Calculated properties

perovskite SrTiO<sub>3</sub> with 1 Zn and 2 Nb both substituting for Ti per 8 formula units, lowest-energy configuration found, zero stress, space group P1, pseudocubic axes with a ≤ b ≤ c / PBEsol on r2SCAN+rVV10 geometries (remark: not checked against measurements; functionals give different space groups) / a-axis Born effective charge averaged over the Nb atoms: 7.20 e / average Born dynamical charge of Nb along b: 7.20 e / mean niobium Born dynamical charge along c: 7.98 e / a-axis Born effective charge averaged over the Ti atoms: 7.00 e / average Born dynamical charge of Ti along b: 7.00 e / mean titanium Born dynamical charge along c: 6.39 e